DFT results

Task: estimate the HLE16 result for a (112̄0)-oriented surface of trigonal SrPb₂Te₃ (P3̄m1) (4.6 Å thick).
Answer: E_vac − E_VBM 5.89 eV

Q: What does rev-vdW-DF2 give for a (112̄0)-oriented surface of trigonal In₃GaAs₄ (P3m1) (6.3 Å thick)?
A: The E_vac − E_VBM is 5.34 eV.

Task: estimate the hybrid DFT (HSE06) result for the (0001) surface of MgMn2F6 (R-3) (10.1 Å film).
Answer: E_vac − E_VBM 7.88 eV

Task: estimate the DFT (r2SCAN) result for a (010)-oriented surface of monoclinic InGaS₂ (P2₁/m) (11.0 Å thick).
Answer: E_vac − E_VBM 5.05 eV